{"formula": "cobalt rhodium sulfide CoRh₂S₄", "sg": "C2/m, #12", "xc": "r2SCAN+rVV10", "bulk modulus K [GPa]": 161}
{"formula": "Bi2Sn5O13", "sg": "P-1", "xc": "HSE", "computed smallest direct band-gap energy Eg,dir [eV]": 4.08, "computed SOC-corrected band gap [eV]": 3.49}